Simulation summary

amorphous 5:1:6 indium-gallium-zinc oxide, O atom (bonded to 2 In and 1 Zn; to 2 In and 2 Zn without the defect; 1.61 Å from the defect) at interstitial H (charge +1; as a hydroxyl; nearest metals Zn at 2.4 Å, Zn at 2.4 Å, In at 2.5 Å, Zn at 2.8 Å and In at 2.9 Å) | r²SCAN (remark: such values missed their lab check; a learned potential made the glass) | quadrupole coupling C_Q of ¹⁷O 3.32 MHz | field-gradient asymmetry η 0.33
P_S in free-standing puckered monolayer GeS | rev-vdW-DF2 (remark: not checked against measurements) | formation energy when neutral (from black P and α-S) 1.68 eV
amorphous InGaZnO4 (cooled at 270 K/ps), O atom (bonded to 2 In and 1 Ga; to 2 In, 1 Ga and 1 Zn without the defect; 3.51 Å from the defect) at interstitial H (charge +1; as a hydroxyl; nearest metals Ga at 2.6 Å, Zn at 2.7 Å, In at 2.7 Å, In at 3.0 Å and In at 3.0 Å) | HSE06 on r²SCAN geometries (remark: such values missed their lab check; a learned potential made the glass; includes a lasting rearrangement of the glass) | quadrupole coupling C_Q of ¹⁷O 4.36 MHz
OH-covered wurtzite CoO(0001) (5.7 bridging OH/nm²) as a model for the native oxide on Co, reaction Ru(EtCp)2 → C14H17Ru* + H* (by C-H scission; Ru(EtCp)2 = bis(ethylcyclopentadienyl)ruthenium) at a full inhibitor layer of aniline (bound by aniline + OH* → C6H6N* + H2O; 3.6 per nm²), 1.40 nm² periodic slab model | HSE06-D3(BJ)//r²SCAN+rVV10 (remark: not checked against measurements; an unconfirmed saddle) | transition-state energy (relative to the separated reactants) 1.01 eV | activation barrier (from the adsorbed state) 1.87 eV | shift of the transition-state energy by the inhibitor (inhibited less uninhibited surface, each at its best site) 0.86 eV
gas-phase reaction Si(NMe2)3(NiPr2) → Si(NMe2)3 + NiPr2 | ωB97M-V//PBE0-D3(BJ) (remark: not checked against measurements) | bond dissociation enthalpy at 298 K 404.5 kJ/mol | Gibbs energy of reaction at 298 K and 1 bar 331 kJ/mol | Gibbs energy of reaction at 500 K and 1 bar 283 kJ/mol | Gibbs energy of reaction at 700 K and 1 bar 236 kJ/mol
CHOH* on Si-terminated t-WSi2(112) | r²SCAN+rVV10//rev-vdW-DF2 (remark: the same calculation in rev-vdW-DF2 missed its lab check; the surface itself rearranges) | formation energy (against CH4(g), H2O(g) and H2(g)) 1.36 eV
K_i in amorphous Na2Si2O5, E_F = E_CBM − E_g/2 | r²SCAN (remark: not checked against measurements; a learned potential made the glass) | most stable charge state 1 e
reaction BH2(CF3)(g) → BH(CF3)(g) + H(g) | B2GP-PLYP-D3(BJ)//ωB97X-D3(BJ) (remark: not checked against measurements) | bond dissociation energy at 0 K 4.49 eV